Simulation summary

HSE06 gives a neutral Se vacancy (site 3 of 4) in Cd4HgSSe4 in Imm2 (30-atom cell) a calculated widest band gap in the vicinity of the Fermi level of 1.575 eV and a calculated energy gap between occupied and unoccupied states of 1.575 eV.